Computed values

When amorphous Ta50Ti35Nb15 oxide is calculated with r2SCAN with HSE06's shift (remark: a learned potential made the glass), the computed Tauc gap is 4.27 eV and the refractive index at 633 nm is 2.194.
We ran r2SCAN with HSE06's shift on melt-quenched amorphous Te₀.₄₅S₀.₃₆P₀.₁₄Ge₀.₀₅ (remark: a learned potential made the glass; this method failed a lab check: Tauc gap, between like materials) and found that its computed Tauc gap is 0.873 eV.